DFT results

Cs$_{2}$HgMnCl$_{6}$ (cesium mercury manganese chloride) (space group P4/mbm, No. 127) / r2SCAN / density 4.15 g/cm³ / energy above competing phases 11 meV/atom / cohesive energy 2.98 eV/atom